1. Cd2SnZn2Te5 (space group Cm, monoclinic), neutral tellurium vacancy (VTe) (next to 3 Cd and 1 Zn), 30-atom supercell: hybrid DFT (HSE06) avg. 1NN radial relaxation around the defect (+ outward, − inward) 0.023 Å, maximum host-atom displacement 1.133 Å